First-principles data

Crystal; Symmetry; Case; Theory; Remark; Result; measured
C6H22F4N2Sn; P-1; -; LDA; -; theoretical Eg (direct) 4.956 eV; -
PdRb2S2; Cmc2_1; -; HSE06; -; theoretical E_gap 2.3 eV; -
CuLa2NiSi4; Amm2; -; PBEsol+DMFT; -; "largest local d moment surviving at long times in the paramagnet 0.039 μ_B; largest instantaneous d-shell magnetic moment 0.983 μ_B; effective mass enhancement 1.045"; -
InAl2Sb3; Imm2; +1.5% shear strain between [010] and [100]; mBJ; -; reciprocal of the direction-averaged inverse hole effective mass 0.201 m_0; -
Br4CdGe; C2/m; -; r2SCAN+rVV10; -; "arithmetic mean of the Voigt and Reuss shear moduli 9.90 GPa; Young's modulus E in the Hill approximation 25.47 GPa; Poisson's ratio νH in the Hill approximation 0.286"; -
Ti4CoCu8Al3; P4/mmm; +1.6% biaxial strain in the (001) plane; HSE06; -; theoretical E_gap 0.0 eV; -
Co7Pd; P-6m2; -0.5% biaxial strain parallel to (10-10); TM; -; net spin moment 1.5 μ_B/atom; -
Ag2CoSiTe4; I-42m; -; PBEsol; -; "density of states within about 0.2 eV of the Fermi energy 0.697 states/eV per atom; electron spin polarization in an energy window around EF -31.10 %; highest spin moment of any atom 1.357 μ_B"; -
Sb2SeTe2; Immm; -; r²SCAN; -; "density ρ 6.051 g/cm^3; mean nearest-neighbour (NN) spacing 2.944 angstrom; lattice parameter a 4.144 angstrom; length of lattice vector b 6.169 angstrom; lattice parameter c 12.40 angstrom; mean bond length between the Te site and its 4 nearest neighbours 3.052 angstrom"; -
BaSiO3; P212121; -2.4% biaxial strain in the (100) plane; CHGNet 0.3.0 (machine-learned potential); -; atomic volume 16 A^3/atom; -
Pt8Rh; I4/mmm; +0.75% strain applied along the [001] axis; HSEsol; -; density of states within about 0.2 eV of the Fermi energy 1.457 states/eV per atom; -
Ag12AuSb3; Fmm2; -; r²SCAN; -; formation energy from the elements 0.0 eV atom⁻¹; -
Bi3Hg4K; P4/mmm; under biaxial strain of -4.5% in the (001) plane, other dimensions fixed; PBEsol; -; theoretical E_gap 0.0 eV; -
B20 CoGe; P213; -3.6% biaxial strain in the (001) plane; vdW-DF2; -; "elastic strain energy 11.00 meV/atom; average of the two in-plane principal stresses (tension taken as positive) -3.854 GPa"; -
As5Ga3In3P; R3; -1% strain applied along the [0001] axis; r²SCAN; -; theoretical E_gap 0.2 eV; -
Fe3Mn; P2/m; -; PBEsol; -; atomic volume 11 A^3/atom; -
Nb2PtTe6; C2/m; under 2 GPa; r2SCAN+rVV10; -; atomic volume 26 A^3/atom; -
CuHf6Mo; Pmmm; -; HISS; -; atomic volume 20 A^3/atom; -
Sr2MgBr6; C2/m; -; rev-vdW-DF2; -; atomic volume 29 A^3/atom; -
Ti2ZnN; P63/mmc; -; PET-OMat-S (machine-learned potential); -; formation energy from the elements -1.1 eV atom⁻¹; -
Ru5Si3; Cmmm; -; r²SCAN; -; theoretical E_gap 0.0 eV; -
BiLa2Te2Y; Imm2; -1.2% strain applied along the [001] axis; PET-OMat-S (machine-learned potential); -; atomic volume 33 A^3/atom; -
CrFe3; R-3m; -; BLYP; doubtful; "density of states within about 0.2 eV of the Fermi energy 1.018 states/eV per atom; ⟨vF⟩ 2.963 10⁵ m/s; electron spin polarization in an energy window around EF 23.66 %; highest spin moment of any atom 2.208 μ_B"; -
N2PbSn4Zn; P-6m2; -; r2SCAN+rVV10; -; density of states within about 0.2 eV of the Fermi energy 0.291 states/eV per atom; -
Ag2Cd2LaP4Sc; P3m1; -; r²SCAN; -; formation energy from the elements -0.7 eV atom⁻¹; -
C4HfSi3; Amm2; -; r²SCAN; -; "density ρ 5.505 g/cm^3; mean nearest-neighbour (NN) spacing 1.919 angstrom; lattice parameter a 3.191 angstrom; length of lattice vector b 6.466 angstrom; lattice parameter c 9.088 angstrom; mean bond length between the Hf site and its 4 nearest neighbours 2.090 angstrom"; -
Mg4SSe3; Amm2; -; PBEsol; -; formation energy from the elements -1.3 eV atom⁻¹; -
Fe4GaInNi2; P-4m2; -; r²SCAN; -; "density of states within about 0.2 eV of the Fermi energy 0.599 states/eV per atom; electron spin polarization in an energy window around EF -43.25 %; highest spin moment of any atom 2.931 μ_B"; -
Sb6Se3Te; Pm; +3.6% biaxial strain parallel to (100); SOGGA; -; atomic volume 29 A^3/atom; -
AlLu3O6; R3; under 9 GPa; r²SCAN; -; theoretical Eg (direct) 4.937 eV; -
Al3Au2In2Sb7; R3m; -; PET-OMat-S (machine-learned potential); -; formation energy from the elements 0.0 eV atom⁻¹; -
triiron aluminide; Fm-3m; +1.5% strain applied along the [110] axis; HSE06; -; "density of states within about 0.2 eV of the Fermi energy 0.343 states/eV per atom; electron spin polarization in an energy window around EF -29.89 %; highest spin moment of any atom 2.891 μ_B"; unstrained Fe3Al (DO3, Fm-3m): ordered moment 2.18 μB (for Fe, 300 K, Fe_II site, spin moment, corrected to perfect atomic order)